Relaxed structures from a DFT study of the ligand transfer F* + SiF2Cl2 → Cl* + SiF3Cl, which hands Cl to a top Li atom (originally bonded to 5 F) on LiF(100)

They can include metastable forms and reference structures, such as a clean host or a free molecule. Learned potentials proposed many of the starting structures, and made any amorphous part.

A slab (Cl2F77Li75Si), relaxed in r2SCAN+rVV10 with the first 60 atoms held:
155
Lattice="11.5842 0 0 -5.4514 10.2214 0 0 0 25" pbc="T T F"
F 0 0 6
F 2.726 0.682 6.001
F 5.452 1.363 6.001
F 8.177 2.044 6.001
F -0.681 2.726 6
F 2.045 3.407 6.001
F 4.77 4.088 6
F 7.496 4.77 6
F -1.363 5.451 6
F 1.363 6.133 6.001
F 4.089 6.814 6
F 6.814 7.496 6
F -2.044 8.177 6
F 0.682 8.859 6
F 3.407 9.54 6
Li 7.155 0.34 6.057
Li 9.881 1.022 6.057
Li 1.022 1.703 6.057
Li 3.748 2.385 6.057
Li 6.473 3.066 6.057
Li 9.199 3.748 6.058
Li 0.341 4.429 6.057
Li 3.066 5.111 6.057
Li 5.792 5.792 6.057
Li -3.066 6.473 6.057
Li -0.341 7.155 6.058
Li 2.385 7.836 6.057
Li 5.111 8.518 6.057
Li -3.748 9.199 6.057
Li -1.022 9.881 6.058
Li 0 0 7.998
F 7.155 0.341 8.009
Li 2.725 0.681 7.998
F 9.881 1.022 8.008
Li 5.451 1.363 7.999
F 1.023 1.704 8.008
Li 8.177 2.044 7.998
F 3.748 2.385 8.009
Li -0.682 2.725 7.998
F 6.474 3.067 8.008
Li 2.044 3.407 7.998
F 9.2 3.748 8.008
Li 4.77 4.088 7.998
F 0.341 4.429 8.008
Li 7.495 4.77 7.998
F 3.067 5.111 8.009
Li -1.363 5.451 7.998
F 5.793 5.792 8.008
Li 1.363 6.133 7.998
F -3.066 6.474 8.008
Li 4.088 6.814 7.998
F -0.34 7.155 8.008
Li 6.814 7.495 7.998
F 2.385 7.837 8.009
Li -2.045 8.177 7.998
F 5.111 8.518 8.008
Li 0.681 8.858 7.998
F -3.747 9.199 8.008
Li 3.407 9.54 7.998
F -1.022 9.881 8.008
Li 7.152 0.342 9.995
F 2.722 0.675 9.998
Li 9.881 1.024 9.997
F 5.45 1.364 9.991
Li 1.02 1.704 9.997
F 8.175 2.045 9.991
Li 3.749 2.385 9.993
F -0.682 2.724 9.991
Li 6.474 3.066 9.998
F 2.047 3.405 9.988
Li 9.197 3.746 9.997
F 4.776 4.097 9.996
Li 0.343 4.428 9.993
F 7.494 4.779 10
Li 3.065 5.111 9.995
F -1.368 5.454 9.997
Li 5.789 5.783 9.989
F 1.365 6.134 9.99
Li -3.055 6.468 9.992
F 4.099 6.817 9.998
Li -0.341 7.158 9.998
F 6.817 7.496 9.98
Li 2.383 7.836 9.996
F -2.054 8.174 10.001
Li 5.103 8.524 9.989
F 0.68 8.859 9.991
Li -3.74 9.21 9.992
F 3.413 9.536 9.997
Li -1.021 9.879 9.999
F 6.135 10.212 10
Li 6.825 7.498 11.867
F 7.152 0.342 11.973
Li 2.729 0.689 11.99
F 9.875 1.017 11.972
Li 5.449 1.363 11.992
F 1.022 1.7 11.973
Li 8.174 2.045 11.988
F 3.75 2.391 11.968
Li -0.681 2.724 11.989
F 6.468 3.069 11.974
Li 2.044 3.405 11.987
F 9.198 3.748 11.974
Li 4.767 4.086 11.99
F 0.347 4.425 11.965
Li 7.494 4.772 12.011
F 3.072 5.11 11.969
Li -1.354 5.445 11.989
F 5.814 5.826 12.018
Li 1.363 6.134 11.986
F -3.095 6.488 12.024
Li 4.092 6.815 11.996
F -0.341 7.153 11.974
F 2.387 7.842 11.969
Li -2.05 8.176 12.02
F 5.145 8.498 12.017
Li 0.677 8.86 11.989
F -3.766 9.172 12.023
Li 3.401 9.543 11.99
F -1.026 9.882 11.976
Li 6.132 10.217 12.009
Li 7.151 0.34 13.936
Li 9.877 1.035 13.932
Li 1.013 1.724 13.941
Li 3.746 2.39 13.937
Li 6.479 3.048 13.934
Li 9.202 3.729 13.941
Li 0.347 4.426 13.93
Li 3.047 5.11 13.928
F 4.089 6.815 13.935
Li -0.328 7.16 13.941
Li 2.369 7.83 13.928
Li -1.007 9.883 13.943
F 2.741 0.724 13.959
F 5.458 1.363 13.977
F 8.179 2.042 13.977
F -0.682 2.719 13.974
F 2.037 3.417 13.974
F 4.754 4.076 13.986
F 7.475 4.757 13.963
F -1.327 5.423 13.957
Li 5.73 5.706 14
F 1.369 6.138 13.973
Li -2.947 6.38 14.024
F -2.034 8.179 13.972
Li 5.016 8.564 13.997
F 0.683 8.858 13.975
Li -3.691 9.339 14.024
F 3.388 9.544 13.984
F 6.109 10.219 13.961
F 6.846 7.504 14.547
F -3.218 6.472 15.997
F -3.883 9.131 15.997
Si 7.319 7.623 16.394
Cl 5.356 7.131 16.769
Cl -3.633 7.78 18.375

A slab (Cl2F77Li75Si), relaxed in r2SCAN+rVV10 with the first 60 atoms held:
155
Lattice="11.5842 0 0 -5.4514 10.2214 0 0 0 25" pbc="T T F"
F 0 0 6
F 2.726 0.682 6.001
F 5.452 1.363 6.001
F 8.177 2.044 6.001
F -0.681 2.726 6
F 2.045 3.407 6.001
F 4.77 4.088 6
F 7.496 4.77 6
F -1.363 5.451 6
F 1.363 6.133 6.001
F 4.089 6.814 6
F 6.814 7.496 6
F -2.044 8.177 6
F 0.682 8.859 6
F 3.407 9.54 6
Li 7.155 0.34 6.057
Li 9.881 1.022 6.057
Li 1.022 1.703 6.057
Li 3.748 2.385 6.057
Li 6.473 3.066 6.057
Li 9.199 3.748 6.058
Li 0.341 4.429 6.057
Li 3.066 5.111 6.057
Li 5.792 5.792 6.057
Li -3.066 6.473 6.057
Li -0.341 7.155 6.058
Li 2.385 7.836 6.057
Li 5.111 8.518 6.057
Li -3.748 9.199 6.057
Li -1.022 9.881 6.058
Li 0 0 7.998
F 7.155 0.341 8.009
Li 2.725 0.681 7.998
F 9.881 1.022 8.008
Li 5.451 1.363 7.999
F 1.023 1.704 8.008
Li 8.177 2.044 7.998
F 3.748 2.385 8.009
Li -0.682 2.725 7.998
F 6.474 3.067 8.008
Li 2.044 3.407 7.998
F 9.2 3.748 8.008
Li 4.77 4.088 7.998
F 0.341 4.429 8.008
Li 7.495 4.77 7.998
F 3.067 5.111 8.009
Li -1.363 5.451 7.998
F 5.793 5.792 8.008
Li 1.363 6.133 7.998
F -3.066 6.474 8.008
Li 4.088 6.814 7.998
F -0.34 7.155 8.008
Li 6.814 7.495 7.998
F 2.385 7.837 8.009
Li -2.045 8.177 7.998
F 5.111 8.518 8.008
Li 0.681 8.858 7.998
F -3.747 9.199 8.008
Li 3.407 9.54 7.998
F -1.022 9.881 8.008
Li 7.153 0.338 9.997
F 2.731 0.691 9.998
Li 9.887 1.019 9.991
F 5.45 1.374 10
Li 1.023 1.705 9.999
F 8.174 2.047 9.995
Li 3.741 2.374 9.991
F -0.678 2.727 9.99
Li 6.488 3.059 9.987
F 2.054 3.41 10
Li 9.201 3.751 9.999
F 4.77 4.088 9.973
Li 0.34 4.426 9.998
F 7.486 4.767 10.001
Li 3.053 5.118 9.987
F -1.365 5.451 9.991
Li 5.799 5.802 9.992
F 1.366 6.131 9.995
Li -3.066 6.471 10
F 4.09 6.804 10
Li -0.347 7.159 9.992
F 6.809 7.486 9.998
Li 2.386 7.84 9.996
F -2.047 8.178 9.99
Li 5.11 8.518 9.997
F 0.68 8.861 9.989
Li -3.747 9.199 9.996
F 3.408 9.538 9.988
Li -1.021 9.881 9.999
F -5.447 10.22 9.988
Li 4.774 4.085 11.842
F 7.161 0.343 11.97
Li 2.726 0.678 11.995
F 9.893 1.017 11.962
Li 5.445 1.373 12.013
F 1.031 1.707 11.979
Li 8.201 2.031 11.976
F 3.767 2.424 12.028
Li -0.675 2.725 11.988
F 6.449 3.083 12.017
Li 2.055 3.401 12.016
F 9.2 3.742 11.974
F 0.344 4.436 11.974
Li 7.483 4.772 12.018
F 3.094 5.094 12.011
Li -1.371 5.451 11.991
F 5.767 5.754 12.031
Li 1.338 6.148 11.975
F -3.074 6.468 11.979
Li 4.098 6.814 12.007
F -0.349 7.159 11.968
Li 6.815 7.496 11.994
F 2.377 7.833 11.969
Li -2.05 8.178 11.993
F 5.11 8.512 11.973
Li 0.678 8.866 11.988
F -3.747 9.199 11.962
Li 3.41 9.536 11.987
F -1.024 9.887 11.976
Li -5.446 10.216 11.989
Li 7.163 0.319 13.944
Li 9.896 1.011 13.933
F 5.473 1.389 13.949
Li 0.999 1.696 13.947
Li 9.225 3.75 13.946
Li 0.319 4.425 13.944
Li 2.92 5.21 13.929
Li -0.354 7.162 13.939
Li 2.381 7.861 13.939
Li -3.75 9.193 13.939
Li -1.014 9.863 13.949
F 11.574 0.004 13.975
F 2.698 0.636 13.965
F 8.237 2.011 13.958
F -0.667 2.729 13.977
Li 6.659 2.956 13.984
F 2.056 3.44 13.976
F 7.479 4.736 13.967
F -1.371 5.446 13.978
F 1.324 6.157 13.975
Li -3.053 6.471 13.957
F 4.058 6.809 13.954
F 6.837 7.538 13.953
F -2.036 8.169 13.978
Li 5.1 8.535 13.95
F 0.68 8.869 13.976
F 3.407 9.532 13.974
Li 3.648 2.216 14.118
Li 5.876 5.948 14.114
F 4.712 4.194 14.685
F 3.911 2.505 16.008
Si 4.775 3.878 16.36
Cl 5.763 5.816 16.581
Cl 6.466 2.803 16.867
F 3.649 4.352 17.378

A slab (Cl2F77Li75Si), relaxed in r2SCAN+rVV10 with the first 60 atoms held:
155
Lattice="11.5842 0 0 -5.4514 10.2214 0 0 0 25" pbc="T T F"
F 0 0 6
F 2.726 0.682 6.001
F 5.452 1.363 6.001
F 8.177 2.044 6.001
F -0.681 2.726 6
F 2.045 3.407 6.001
F 4.77 4.088 6
F 7.496 4.77 6
F -1.363 5.451 6
F 1.363 6.133 6.001
F 4.089 6.814 6
F 6.814 7.496 6
F -2.044 8.177 6
F 0.682 8.859 6
F 3.407 9.54 6
Li 7.155 0.34 6.057
Li 9.881 1.022 6.057
Li 1.022 1.703 6.057
Li 3.748 2.385 6.057
Li 6.473 3.066 6.057
Li 9.199 3.748 6.058
Li 0.341 4.429 6.057
Li 3.066 5.111 6.057
Li 5.792 5.792 6.057
Li -3.066 6.473 6.057
Li -0.341 7.155 6.058
Li 2.385 7.836 6.057
Li 5.111 8.518 6.057
Li -3.748 9.199 6.057
Li -1.022 9.881 6.058
Li 0 0 7.998
F 7.155 0.341 8.009
Li 2.725 0.681 7.998
F 9.881 1.022 8.008
Li 5.451 1.363 7.999
F 1.023 1.704 8.008
Li 8.177 2.044 7.998
F 3.748 2.385 8.009
Li -0.682 2.725 7.998
F 6.474 3.067 8.008
Li 2.044 3.407 7.998
F 9.2 3.748 8.008
Li 4.77 4.088 7.998
F 0.341 4.429 8.008
Li 7.495 4.77 7.998
F 3.067 5.111 8.009
Li -1.363 5.451 7.998
F 5.793 5.792 8.008
Li 1.363 6.133 7.998
F -3.066 6.474 8.008
Li 4.088 6.814 7.998
F -0.34 7.155 8.008
Li 6.814 7.495 7.998
F 2.385 7.837 8.009
Li -2.045 8.177 7.998
F 5.111 8.518 8.008
Li 0.681 8.858 7.998
F -3.747 9.199 8.008
Li 3.407 9.54 7.998
F -1.022 9.881 8.008
Li 7.157 0.343 9.997
F 2.724 0.684 9.987
Li 9.88 1.024 9.997
F 5.452 1.364 9.99
Li 1.022 1.703 9.994
F 8.178 2.043 9.99
Li 3.751 2.385 9.997
F -0.68 2.724 9.989
Li 6.473 3.065 9.997
F 2.048 3.413 9.997
Li 9.202 3.747 9.995
F 4.769 4.097 9.999
Li 0.34 4.431 9.998
F 7.49 4.774 9.997
Li 3.06 5.1 9.992
F -1.361 5.451 9.989
Li 5.8 5.785 9.989
F 1.372 6.136 10.001
Li -3.064 6.474 9.996
F 4.087 6.814 9.98
Li -0.34 7.152 9.998
F 6.805 7.492 9.997
Li 2.374 7.842 9.992
F -2.044 8.176 9.989
Li 5.115 8.527 9.989
F 0.688 8.855 9.997
Li -3.745 9.199 9.995
F 3.409 9.531 9.999
Li -1.024 9.882 9.993
F 6.128 10.214 9.995
Li 4.078 6.811 11.867
Li 0.005 0.005 11.988
F 7.157 0.34 11.974
Li 2.727 0.683 11.987
F 9.887 1.019 11.972
Li 5.451 1.364 11.988
F 1.021 1.698 11.967
Li 8.181 2.044 11.988
F 3.75 2.388 11.972
Li -0.678 2.726 11.99
F 6.48 3.071 11.971
Li 2.041 3.399 11.99
F 9.202 3.747 11.971
Li 4.772 4.091 12.009
F 0.344 4.427 11.972
Li 7.502 4.767 11.992
F 3.085 5.138 12.021
Li -1.358 5.45 11.989
F 5.759 5.811 12.018
Li 1.367 6.134 12.019
F -3.068 6.468 11.97
F -0.341 7.158 11.972
Li 6.813 7.494 11.996
F 2.413 7.822 12.022
Li -2.044 8.177 11.986
F 5.091 8.485 12.016
Li 0.672 8.864 11.988
F -3.752 9.2 11.967
Li 3.409 9.538 12.008
F -1.027 9.884 11.965
Li 7.152 0.36 13.942
Li 9.877 1.041 13.935
Li 1.026 1.7 13.937
Li 3.758 2.366 13.942
Li 6.477 3.055 13.935
Li 9.205 3.748 13.938
Li 0.328 4.426 13.943
Li -3.051 6.477 13.931
Li -0.353 7.149 13.942
F 6.812 7.498 13.935
Li -3.725 9.201 13.929
Li -1.023 9.882 13.935
F 0.017 0.014 13.984
F 2.735 0.672 13.974
F 5.454 1.368 13.976
F 8.178 2.045 13.977
F -0.687 2.726 13.977
F 2.028 3.366 13.956
F 4.794 4.088 13.964
F 7.515 4.766 13.986
Li 3.009 4.974 14.021
F -1.364 5.451 13.976
Li 5.883 5.747 14.002
F 1.349 6.131 13.969
Li 2.265 7.929 14.021
F -2.049 8.172 13.975
Li 5.177 8.611 13.993
F 0.648 8.886 13.957
F 3.431 9.549 13.963
F 4.044 6.795 14.551
F 3.178 5.171 15.997
F 2.527 7.835 15.997
Si 3.566 6.677 16.396
Cl 5.535 7.151 16.774
Cl 2.929 6.523 18.375

A slab (ClF74Li75), relaxed in r2SCAN+rVV10 with the first 60 atoms held:
150
Lattice="11.5842 0 0 -5.4514 10.2214 0 0 0 25" pbc="T T F"
F 0 0 6
F 2.726 0.682 6.001
F 5.452 1.363 6.001
F 8.177 2.044 6.001
F -0.681 2.726 6
F 2.045 3.407 6.001
F 4.77 4.088 6
F 7.496 4.77 6
F -1.363 5.451 6
F 1.363 6.133 6.001
F 4.089 6.814 6
F 6.814 7.496 6
F -2.044 8.177 6
F 0.682 8.859 6
F 3.407 9.54 6
Li 7.155 0.34 6.057
Li 9.881 1.022 6.057
Li 1.022 1.703 6.057
Li 3.748 2.385 6.057
Li 6.473 3.066 6.057
Li 9.199 3.748 6.058
Li 0.341 4.429 6.057
Li 3.066 5.111 6.057
Li 5.792 5.792 6.057
Li -3.066 6.473 6.057
Li -0.341 7.155 6.058
Li 2.385 7.836 6.057
Li 5.111 8.518 6.057
Li -3.748 9.199 6.057
Li -1.022 9.881 6.058
Li 0 0 7.998
F 7.155 0.341 8.009
Li 2.725 0.681 7.998
F 9.881 1.022 8.008
Li 5.451 1.363 7.999
F 1.023 1.704 8.008
Li 8.177 2.044 7.998
F 3.748 2.385 8.009
Li -0.682 2.725 7.998
F 6.474 3.067 8.008
Li 2.044 3.407 7.998
F 9.2 3.748 8.008
Li 4.77 4.088 7.998
F 0.341 4.429 8.008
Li 7.495 4.77 7.998
F 3.067 5.111 8.009
Li -1.363 5.451 7.998
F 5.793 5.792 8.008
Li 1.363 6.133 7.998
F -3.066 6.474 8.008
Li 4.088 6.814 7.998
F -0.34 7.155 8.008
Li 6.814 7.495 7.998
F 2.385 7.837 8.009
Li -2.045 8.177 7.998
F 5.111 8.518 8.008
Li 0.681 8.858 7.998
F -3.747 9.199 8.008
Li 3.407 9.54 7.998
F -1.022 9.881 8.008
F 0.001 -0.001 9.986
Li 7.156 0.341 9.995
F 2.729 0.68 9.986
Li 9.878 1.022 9.994
F 5.456 1.37 9.997
Li 1.024 1.703 9.99
F 8.175 2.055 10.001
Li 3.748 2.386 9.995
F -0.688 2.73 9.995
Li 6.469 3.059 9.996
F 2.046 3.407 9.986
Li 9.206 3.743 9.996
F 4.781 4.09 10.002
Li 0.34 4.431 9.994
F 7.496 4.77 9.993
Li 3.067 5.109 9.995
F -1.373 5.449 10.001
Li 5.785 5.796 9.996
F 1.361 6.133 9.987
Li -3.062 6.481 9.996
F 4.096 6.81 9.995
Li -0.34 7.154 9.995
F 6.817 7.485 10.001
Li 2.384 7.837 9.99
F -2.048 8.17 9.997
Li 5.113 8.518 9.994
F 0.679 8.86 9.986
Li -3.749 9.199 9.995
F 3.406 9.541 9.986
Li -1.022 9.881 9.993
Li 7.496 4.77 11.9
Li 0.001 0.002 11.978
F 7.149 0.336 11.968
Li 2.726 0.682 11.983
F 9.885 1.023 11.964
Li 5.448 1.356 11.992
F 1.023 1.704 11.964
Li 8.176 2.043 12.017
F 3.747 2.377 11.968
Li -0.677 2.723 11.987
F 6.487 3.089 12.031
Li 2.043 3.406 11.979
F 9.174 3.763 12.03
Li 4.77 4.087 12.016
F 0.342 4.425 11.964
F 3.065 5.114 11.965
Li -1.362 5.453 12.015
F 5.817 5.777 12.029
Li 1.364 6.134 11.979
F -3.079 6.451 12.031
Li 4.085 6.817 11.987
F -0.34 7.162 11.967
Li 6.816 7.497 12.016
F 2.384 7.837 11.963
Li -2.04 8.183 11.991
F 5.106 8.518 11.964
Li 0.682 8.858 11.982
F -3.741 9.204 11.968
Li 3.407 9.538 11.978
F -1.021 9.88 11.971
Li 7.171 0.308 13.927
Li 9.878 0.997 13.923
Li 1.018 1.707 13.925
Li 3.712 2.384 13.927
Li 0.362 4.442 13.923
Li 3.047 5.097 13.924
Li -0.304 7.157 13.926
Li 2.39 7.834 13.925
Li 5.113 8.544 13.923
Li -3.763 9.231 13.927
Li -1.022 9.88 13.934
F -0.006 0.018 13.971
F 2.714 0.688 13.978
F 5.43 1.329 13.992
F 8.19 1.974 13.959
F -0.659 2.712 13.985
Li 6.396 2.942 14.024
F 2.026 3.405 13.972
Li 9.319 3.678 14.02
F 4.703 4.068 13.959
F -1.294 5.472 13.959
Li 5.675 5.866 14.02
F 1.382 6.135 13.971
Li -2.988 6.598 14.023
F 4.066 6.828 13.985
F 6.8 7.566 13.958
F -2.024 8.21 13.992
F 0.694 8.851 13.978
F 3.415 9.523 13.971
Cl 7.496 4.771 15.063
